Computed values

## Ba4LaNi3O12 (R-3m)
r2SCAN meta-GGA results
oxygen p-band centre (occupied states only): -2.01 eV